Q: What does r²SCAN on r²SCAN+rVV10 geometries give for a C atom (in C6H17HfN3; bonded to 3 H and N; 3.3 Å above the adsorbate-free surface's top heavy atom; one of 2 alike) of reacted Hf(NMe2)4 (split into C6H17HfN3 (on N and Si), H (on N) and C2H6N (on Si)) on bare β-Si3N4(10-10) (coverage 0.76 per nm²) (remark: other products may be lower)?
A: The ground-state q_Bader(C) is 0.37 e, the Q_Bader of C (final state, incl. core-hole charge) is -0.76 e, the adsorbate Bader electron gain in the core-hole state (overstates charge transfer) is 0.18 and the peak-to-peak variation of the initial-state carbon 1s shift among like atoms is 0.33 eV.